Simulation summary

* CrVO4-type aluminum phosphate: r2SCAN net magnetization 0.00 μB per atom
* silver hexacyanocobaltate (space group P-31m, trigonal): r2SCAN net magnetization 0.00 μB per atom